Computed values

Formula & Symmetry & observed & Theory & Remark & Formation enthalpy [eV per atom] \\
\hline
SiO2 & P1, no. 1 & SiO2 (low quartz (α), P3121): formation enthalpy = -910.7 kJ/mol (298 K) & PBEsol+D3 & doubtful: it includes the strain energy of another functional's geometry & -2.7 \\
LuNiZnIn & F-43m & - & PBEsol & - & -0.4 \\